Simulation summary

| Crystal | Symmetry | Case | Functional | Remark | Result |
|---|---|---|---|---|---|
| In5AsSb4 | R3m | - | AM05 | - | density of states within about 0.4 eV of the Fermi level 0.047 states/eV per atom |
| Nb2CN | Imm2 | S substituting for N, 1 in 8 | DFT (r2SCAN) | - | density of states within about 0.4 eV of the Fermi level 0.459 states/eV per atom |
| hexagonal Pd6Ge2Si | P-6 | germanium-site gallium (3-fold site), 16.7% Ga doping | PBE+rVV10L | - | density of states within about 0.4 eV of the Fermi level 0.261 states/eV per atom |
| monoclinic ZrTa7C8 | P2/m | - | WC | - | density of states within about 0.4 eV of the Fermi level 0.318 states/eV per atom |
| trigonal ZrTiS2Se2 | P-3m1 | neutral missing zirconium atom, 24 atoms per supercell | PBE+D3(BJ) | - | density of states within about 0.4 eV of the Fermi level 0.508 states/eV per atom |
| orthorhombic NbVO4 | Cmmm | - | DFT (PBEsol) | - | density of states within about 0.4 eV of the Fermi level 0.539 states/eV per atom; spin polarisation near the Fermi level 76.71 %; largest spin moment on one atom 1.487 μB |
| orthorhombic TaNbAl6 | Cmmm | neutral niobium antisite on the tantalum site, 32 atoms per supercell | DFT-LDA | - | density of states within about 0.4 eV of the Fermi level 0.161 states/eV per atom |
| WC-type molybdenum monocarbide | - | molybdenum-site iron, 25% Fe doping | SCAN | - | density of states within about 0.4 eV of the Fermi level 0.270 states/eV per atom |
| delafossite PdCoO2 | R-3m | neutral missing palladium atom, 28 atoms per supercell | DFT (PBE) | doubtful | density of states within about 0.4 eV of the Fermi level 0.454 states/eV per atom |
| ScAgSn | P31m | neutral Sn vacancy (next to 6 Ag and 3 Sc), 27-atom cell | DFT-LDA | - | density of states within about 0.4 eV of the Fermi level 0.415 states/eV per atom |
| Hf5ZrC6 | C2/m | - | optB88-vdW | - | density of states within about 0.4 eV of the Fermi level 0.143 states/eV per atom |
| tetragonal WGeSi | I4mm | neutral missing silicon atom, 27 atoms per supercell | PW91 | - | density of states within about 0.4 eV of the Fermi level 0.354 states/eV per atom |
| monoclinic Nb4C4N | Cm | - | DFT (r2SCAN) | - | density of states within about 0.4 eV of the Fermi level 0.287 states/eV per atom |
| orthorhombic Hf2TiCN2 | Imm2 | - | WC | - | density of states within about 0.4 eV of the Fermi level 0.304 states/eV per atom |
| hexagonal Y2Sc2Si3 | P-6m2 | silicon-site antimony (8-fold site), substituted fraction x = 1/12 | DFT-LDA | - | density of states within about 0.4 eV of the Fermi level 0.625 states/eV per atom |
| hexagonal MgAl3B8 | P6/mmm | - | PBE+D3(BJ) | doubtful | density of states within about 0.4 eV of the Fermi level 0.102 states/eV per atom |
| cubic PbGe | F-43m | - | rev-vdW-DF2 | - | density of states within about 0.4 eV of the Fermi level 0.198 states/eV per atom |
| tetragonal Mg4P2Se | P4/mmm | magnesium-site bismuth (next to 2 P and 2 Se), substituted fraction x = 1/16 | r2SCAN+rVV10 | - | density of states within about 0.4 eV of the Fermi level 0.286 states/eV per atom |
| tetragonal PtNiSi2 | P4mm | platinum-site iron, substituted fraction x = 1/8 | DFT (r2SCAN) | - | density of states within about 0.4 eV of the Fermi level 0.190 states/eV per atom |
| orthorhombic TiPdAlAs | Pmn21 | palladium-site zinc, 25% Zn doping | DFT (PBEsol) | - | density of states within about 0.4 eV of the Fermi level 0.743 states/eV per atom |
| W4Ni3 | Fmm2 | Mn substituting for W (site 4 of 4), 25% Mn | DFT (PBE) | - | density of states within about 0.4 eV of the Fermi level 0.918 states/eV per atom; spin polarisation near the Fermi level -6.26 %; net spin moment of the cell 2.617 μB; largest spin moment on one atom 2.408 μB |
| full-Heusler TiAlRu2 | - | - | DFT (r2SCAN) | doubtful: the average over energy may be far from the value at the Fermi level itself, and can even change the other way | density of states within about 0.4 eV of the Fermi level 0.699 states/eV per atom |
| tetragonal MgAg6Zn | P4/mmm | neutral missing silver atom (next to 8 Ag and 4 Zn), 32 atoms per supercell | DFT (PBEsol) | - | density of states within about 0.4 eV of the Fermi level 0.292 states/eV per atom |
| Ti2CuAl3 | Cm | Zn substituting for Al (next to 4 Al, 2 Cu and 6 Ti), 5.56% Zn | DFT (PBEsol) | - | density of states within about 0.4 eV of the Fermi level 0.737 states/eV per atom |
| monoclinic W3MoS2Te6 | Pm | tellurium-site chlorine (site 1 of 6), 8.33% Cl doping | DFT-LDA | - | density of states within about 0.4 eV of the Fermi level 0.279 states/eV per atom |
| hexagonal Ge3C | P63mc | neutral missing germanium atom (next to 1 C), 32 atoms per supercell | DFT (r2SCAN) | doubtful | density of states within about 0.4 eV of the Fermi level 0.182 states/eV per atom |
| orthorhombic V3GeN | Cmcm | nitrogen-site carbon, substituted fraction x = 1/6 | DFT (PBEsol) | - | density of states within about 0.4 eV of the Fermi level 0.775 states/eV per atom |
| trigonal Cd2SnSSe2 | P3m1 | cadmium-site gallium (next to 6 Se), 12.5% Ga doping | DFT (PBEsol) | - | density of states within about 0.4 eV of the Fermi level 0.157 states/eV per atom |
| orthorhombic Nb2Co2NiPtSi4 | C222 | - | DFT (PBEsol) | - | density of states within about 0.4 eV of the Fermi level 0.610 states/eV per atom; spin polarisation near the Fermi level 1.28 %; largest spin moment on one atom 0.212 μB; energy of mixing from NbCoNiSi2 and NbCoPtSi2 in the I-4m2 structure -2.612 meV/atom |
| ZrMoN2 | P-6m2 | - | r2SCAN+D3(BJ) | - | density of states within about 0.4 eV of the Fermi level 0.403 states/eV per atom |
| tetragonal Ge5C | I-4m2 | - | DFT (PBEsol) | - | density of states within about 0.4 eV of the Fermi level 0.142 states/eV per atom |
| AlB2-type magnesium diboride | - | magnesium-site gallium, substituted fraction x = 1/8 | DFT (PBE) | - | density of states within about 0.4 eV of the Fermi level 0.215 states/eV per atom |